PET-OMat-S (machine-learned potential) predicts that HfNbN2 [Imma] (at 2.5 GPa) has a cell volume per atom of 11.3 Å^3/atom. r2SCAN meta-GGA gives cubic rubidium iodide (RbI) [Fm-3m] (on the lattice of KI) a ⟨d<sub>NN</sub>⟩ of 3.547 Å and a mean distance between the rubidium site and the 6 closest atoms of 3.547 Å. DFT (PBEsol) predicts that monoclinic H2 K1 O3 P1 S1 [Cm] (remark: without LO-TO splitting) has a top zone-centre optical mode of 2271 cm⁻¹. AM05 gives Ta2VSi3C6 [P3m1] (remark: doubtful: it includes the strain energy of another functional's geometry) a formation energy of 0.07 eV per atom. DFT (PBE) gives monoclinic Cd1 Mg3 Ni4 O8 [Pm] (on the lattice of Mg3CdZn4O8) a density of states N(E) averaged over approximately E<sub>F</sub> ± 0.4 eV of 0.474 states/eV per atom, a spin polarization ratio near the Fermi energy of -89.39 % and a highest spin magnetic moment among all atomic sites of 1.504 μB. DFT (PBE) predicts that cubic In1 Pb3 [Fm-3m] has a theoretical energy band gap of 0.00 eV. GFN1-xTB (tight binding) gives monoclinic zirconium disulphide (ZrS<sub>2</sub>) [P2<sub>1</sub>/c] a m<sub>h</sub>* (harmonic average over directions) of 0.745 m_e. PET-MAD-S 1.6+D3(BJ) (machine-learned potential) gives HfZrGeSiO8 [I-4] (+1.6% biaxial strain in the (001) plane, other dimensions held) an E<sub>strained</sub> − E<sub>unstrained</sub> of 9.791 meV/atom and an average in-plane stress (tensile positive) of 9.433 GPa. GW (G₀W₀@PBEsol) gives Y2InN3 [P-3m1] a theoretical energy band gap of 2.01 eV. r2SCAN meta-GGA gives Na2Ni2F7 [Imma] a magnetization M of 0.09 μ_B/atom. GLLB-SC gives monoclinic Ge1 O6 Si1 Ti1 [P2] (-3% uniaxial strain along [010], other dimensions held) (remark: doubtful) a m<sub>e</sub>* of 4.29 m_e. DFT-LDA gives orthorhombic PtSi [Pnma] a density of states N(E) averaged over approximately E<sub>F</sub> ± 0.2 eV of 0.223 states/eV per atom. DFT (PBEsol) gives wurtzite indium monoarsenide a crystallographic density D<sub>x</sub> of 5.576 g/cm³, a ⟨d<sub>NN</sub>⟩ of 2.636 Å, a lattice parameter a of 4.298 Å, a unit-cell parameter c of 7.063 Å and a min. NN distance for In of 2.636 Å. When it is measured, a = 4.274 Å (wurtzite). When InAs (phase not stated) is measured, the density is 5.67 g/cm³ (single crystal, 4 K). rSCAN gives rhombohedral Cd1 Hg1 S1 Te1 [R3m] (on the lattice of HgZnSTe) a density of states N(E) averaged over approximately E<sub>F</sub> ± 0.2 eV of 0.020 states/eV per atom. DFT (PBEsol) gives monoclinic Bi2 O8 Sb1 Ta1 [Cm] (-0.75% biaxial strain in the (010) plane) an E<sub>strained</sub> − E<sub>unstrained</sub> of 0.766 meV/atom and an average in-plane stress (tensile positive) of -0.978 GPa. GW (G₀W₀@PBE) gives 2H-WSe2 [P63/mmc] (+0.75% biaxial strain in the (0001) plane) a theoretical energy band gap of 1.33 eV. As measured, unstrained WSe2 (P63/mmc) has a band gap of 1.22 eV (indirect). r2SCAN meta-GGA predicts that orthorhombic Pb1 Si5 Sn2 [Cmm2] has a formation energy of 0.23 eV per atom. DFT (PBEsol) predicts that Co3GeSi2 [Cmmm] (+2% biaxial strain in the (010) plane) has a cell volume per atom of 11.2 Å^3/atom. DFT (PBEsol) predicts that orthorhombic carborundum (SiC) [Fmmm] has a crystallographic density D<sub>x</sub> of 2.942 g/cm³, a ⟨d<sub>NN</sub>⟩ of 1.736 Å, a lattice parameter a of 2.542 Å, a unit-cell parameter b of 7.571 Å, a unit-cell parameter c of 9.406 Å and a mean distance between the carbon site and the 4 closest atoms of 1.736 Å. Measurements on SiC (alpha, P63mc) find a density of 3.15 g/cm³ (single crystal). SevenNet-l3i5 (machine-learned potential) predicts that hexagonal C3 Mo2 W1 [P-6m2] (remark: without LO-TO splitting) has a top zone-centre optical mode of 716 cm⁻¹. DFT (PBE) gives rhombohedral Mn1 Na2 O8 V3 [R3] (remark: not the ground state; doubtful: the gap is so narrow that the bands may be inverted) a m<sub>e</sub>* of 3.46 m_e. PET-OMat-S+D3(BJ) (machine-learned potential) predicts that Zn2GeHfO6 [R3] (+1.6% biaxial strain in the (0001) plane, other dimensions held) has an E<sub>strained</sub> − E<sub>unstrained</sub> of 7.601 meV/atom and an average in-plane stress (tensile positive) of 6.767 GPa. r2SCAN meta-GGA predicts that V2HfTa2C5 [Immm] (-0.8% biaxial strain in the (010) plane) (remark: doubtful: the k-mesh, or the interpolation on it, may be too coarse) has a density of states N(E) averaged over approximately E<sub>F</sub> ± 0.2 eV of 0.357 states/eV per atom. DFT (PBEsol) gives rhombohedral C1 Ge1 Si1 Sn1 [R3m] a theoretical energy band gap of 0.00 eV. DFT (PBE) predicts that orthorhombic O6 Si2 Sn1 [C222] (on the lattice of GeSi2O6) has a theoretical energy band gap of 3.34 eV. optB86b-vdW predicts that rhombohedral Au3 Fe1 Zr2 [R-3m] (remark: doubtful) has a density of states N(E) averaged over approximately E<sub>F</sub> ± 0.2 eV of 1.043 states/eV per atom. MACE-MPA-0 (machine-learned potential) predicts that tetragonal Hf2 Se8 Ti1 Zr1 [P-42m] has a lowest Γ-point phonon frequency excluding acoustic modes (imaginary reported as negative) of 52.27 cm⁻¹. DFT (PBE) gives monoclinic Al1 As3 Ga4 Sb2 [Cm] (+1.6% biaxial strain in the (001) plane, other dimensions held) a ⟨d<sub>NN</sub>⟩ of 2.550 Å, a shortest center-to-vertex distance in the Al coordination polyhedron of 2.527 Å and a longest Al–neighbour distance in the first coordination sphere of 2.700 Å. CHGNet 0.3.0 (machine-learned potential) gives orthorhombic Mo1 O9 Re2 [Cmmm] (remark: without LO-TO splitting) a top zone-centre optical mode of 727 cm⁻¹. DFT-LDA gives trigonal Ge3 Si2 Sn1 [P3m1] (remark: doubtful) a Voigt–Reuss–Hill shear modulus of 47.07 GPa, a VRH Young's modulus of 116.0 GPa, a second-order elastic constant C<sub>11</sub> of 139.2 GPa, a second-order elastic constant C<sub>12</sub> of 40.57 GPa, a second-order elastic constant C<sub>13</sub> of 33.57 GPa and a second-order elastic constant C<sub>33</sub> of 156.6 GPa. PET-OMat-S (machine-learned potential) gives a 2D sheet of Hf1 Pt3 Se8 (+1.6% biaxial strain in its plane) an E<sub>strained</sub> − E<sub>unstrained</sub> of 4.364 meV/atom and an avg. in-plane σ<sub>2D</sub> (tension > 0) of 1.079 N/m. MS2 gives cubic germanium(II) telluride [Fm-3m] a theoretical lowest direct bandgap of 0.282 eV.